compound	symmetry	system	theory	remark	result
La₃N₄Si	I4/mcm, No. 140	interstitial helium atom (Heᵢ)	r²SCAN	-	single-atom helium binding energy in the host -1.00 eV; ΔV on adding one He atom 3.3 Å3; change in total magnetic moment of the cell on adding one He atom 0.00 μ_B
P₃Sc₄	I4/mmm, No. 139	interstitial helium atom (Heᵢ)	r²SCAN	-	single-atom helium binding energy in the host -1.07 eV; ΔV on adding one He atom 2.4 Å3; change in total magnetic moment of the cell on adding one He atom 0.00 μ_B
AuCu₄Th	F4̄3m, No. 216	interstitial helium atom (Heᵢ)	r²SCAN	in a cell of 24 atoms	single-atom helium binding energy in the host -3.15 eV; ΔV on adding one He atom 10.4 Å3
beta-C₂O₄Zn	-	interstitial helium atom (Heᵢ)	r²SCAN	-	single-atom helium binding energy in the host -0.56 eV; ΔV on adding one He atom 13.9 Å3; change in total magnetic moment of the cell on adding one He atom 0.00 μ_B